Computed values

According to r2SCAN, tetragonal In₂GaTe₃ (I4/mmm) has a ΔH_f of -0.32 eV/atom. According to PBEsol, neutral antisite Fe on the Mn sublattice (Fe_Mn) in tetragonal FeMnAl₂ (P4/mmm) (32 atoms per supercell, pure elements as reference) (remark: doubtful: the cells may be in different spin or electronic states, so their differences needn't come from the stated change) has a formation enthalpy of -0.13 eV. At the BEEF-vdW level, the (110) face of tetragonal InSn (I4₁/amd) (8.6 Å slab) shows a work function of 4.03 eV. At the HISS level, monoclinic Hf₃TiS₃Se₅ (Pm) (remark: doubtful) shows a CBM effective mass of 0.59 mₑ.